Calculated properties

γ-TeO2 in P2_12_12_1, uniaxial [100] strain of -3.6%, laterally clamped
functional: r2SCAN
average nearest-neighbor distance ⟨d_NN⟩: 1.877 Å
shortest Te nearest-neighbour distance: 1.856 Å
longest Te–neighbour distance in the first coordination sphere: 2.202 Å

AuCu5Sn2 in I4/mmm, constrained to the AuCu5Ga2 lattice
functional: r2SCAN
average nearest-neighbor distance ⟨d_NN⟩: 2.626 Å
mean distance d_avg of the 12 nearest atoms from the Sn site: 2.645 Å

Na2SiN2 in C2/m, constrained to the Na2CN2 lattice
functional: r2SCAN
average nearest-neighbor distance ⟨d_NN⟩: 1.814 Å
mean distance d_avg of the 2 nearest atoms from the Si site: 1.569 Å

Cu2CdSnSe3Te in Cm, ε_biax = -1.5% in the (010) plane, all other strains zero
functional: r2SCAN
average nearest-neighbor distance ⟨d_NN⟩: 2.468 Å
shortest Sn nearest-neighbour distance: 2.569 Å
longest Sn–neighbour distance in the first coordination sphere: 2.740 Å

CdZn4Se4Te in R3m, +1.6% biaxial strain in the (11-20) plane, other dimensions held
functional: r2SCAN
average nearest-neighbor distance ⟨d_NN⟩: 2.525 Å
shortest Te nearest-neighbour distance: 2.665 Å
longest Te–neighbour distance in the first coordination sphere: 2.760 Å

ordered In0.25Al0.25Ga0.5Te0.25Se0.75 in Cm, ε_biax = +1.6% in the (100) plane, all other strains zero
functional: r²SCAN+D3(BJ)
average nearest-neighbor distance ⟨d_NN⟩: 2.534 Å
shortest In nearest-neighbour distance: 2.587 Å
longest In–neighbour distance in the first coordination sphere: 2.773 Å

Ca3CdO4 in Pmmm, ε_biax = -1.5% in the (001) plane, all other strains zero
functional: r2SCAN
average nearest-neighbor distance ⟨d_NN⟩: 2.350 Å
shortest O nearest-neighbour distance: 2.349 Å
longest O–neighbour distance in the first coordination sphere: 2.381 Å

Ba4ZnIn in P4/mmm, constrained to the Sr4ZnIn lattice
functional: r2SCAN
average nearest-neighbor distance ⟨d_NN⟩: 3.433 Å
avg. 1NN shell distance (Ba site): 3.825 Å